Computed values

In solute at the Σ13 (431)/[-111] symmetrical tilt grain boundary of bcc Mo, lowest-energy site, one solute atom per 1.01 nm²; r2SCAN; r_min(In–Mo) measured from the solute: 2.79 Å; net atomic charge of the In solute (Bader): 0.04 e; Voronoi atomic volume of segregated In: 18.9 Å^3